Computed values

[rMS-RPBEl] Nb₂MnRu (Fm3̄m, cubic): ΔH_f = -0.18 eV/atom
[GGA-PBEsol] Zr₄Ru (I4/m, tetragonal): ΔH_f = -0.26 eV/atom
[PET-MAD-S 1.6 (machine-learned potential)] Mo3GeSi2 (P4/mmm): ΔH_f = -0.05 eV/atom
[r²SCAN] HfCu₂Al (P6₃/mmc, hexagonal): ΔH_f = -0.36 eV/atom
[LDA] Pd5InGe (P4/mmm) (remark: doubtful: it includes the strain energy of another functional's geometry): ΔH_f = -0.46 eV/atom
[r2SCAN+SOC] Ga₂AlSbTe₃ (Cm, monoclinic): ΔH_f = -0.37 eV/atom
[GGA-PBEsol] NaTlS (P3m1, trigonal): ΔH_f = -0.64 eV/atom
[r²SCAN] Sr₂OTe (P4/nmm, tetragonal) (remark: doubtful: two programs disagree under PBEsol): ΔH_f = -2.52 eV/atom
[HSE] Zn₄TaNbN₆ (Cm, monoclinic): ΔH_f = -0.55 eV/atom
[HSE] In₃Ga₂Al₂As₇ (I4̄m2, tetragonal): ΔH_f = -0.45 eV/atom
[SevenNet-l3i5 (machine-learned potential)] La2SbO2 (I4/mmm): ΔH_f = -2.73 eV/atom
[GGA-PBEsol] Zn₂HfO₄ (Imma, orthorhombic): ΔH_f = -2.33 eV/atom